DFT results

Sr2Ca4P3At3 in C2/m by DFT-r2SCAN → mean distance from Sr to its 3 nearest neighbours 3.015 Å, mean distance from Ca to its 3 nearest neighbours 2.877 Å
TaWSi2C4 in P3m1 by DFT-r2SCAN → energy of formation 0.03 eV/atom
orthorhombic lanthanum yttrium oxide in Pnma, +1.2% equibiaxial strain in (001) by DFT-r2SCAN → lowest optical phonon at the zone centre (negative if imaginary) 71.45 cm⁻¹, mean electronic relative permittivity 4.237, long-wavelength refractive index (mean over directions) 2.058
YbNi4Cd in F-43m, -3% equibiaxial strain in (111) by DFT-r2SCAN (remark: doubtful: two programs disagree under PBEsol) → density of states within about 0.2 eV of the Fermi level 2.557 states/eV per atom
NaAlZrO4 in I-4 by DFT-PBEsol → theoretical band gap 4.17 eV
tin disulfide (SnS2) in P2_1 by r2SCAN+SOC → theoretical band gap 1.90 eV; vs measured: SnS2 (P-3m1): band gap = 2.2 eV (298 K, direct)
Ga6AsSb5 in Pmm2 by DFT-r2SCAN → volume 27.8 Å³/atom
ordered Mg0.75Zn0.25S in I-42m by DFT-r2SCAN → lowest optical phonon at the zone centre (negative if imaginary) 115.2 cm⁻¹, mean electronic relative permittivity 4.116, long-wavelength refractive index (mean over directions) 2.029, birefringence (extraordinary less ordinary index) 0.002
MnPd3 in Pm-3m, on the lattice of MnNi3 by DFT-HSE06 → net moment 1.28 μB/atom
TiMo7 in Im-3m by DFT-PBEsol → volume 15.3 Å³/atom
ordered W0.5Mo0.5S2 in P-6m2 by BEEF-vdW → lowest optical phonon at the zone centre (negative if imaginary) 16.59 cm⁻¹
Rb2AgAlBr6 in Fm-3m by SevenNet-l3i5 (machine-learned potential) → volume 31.7 Å³/atom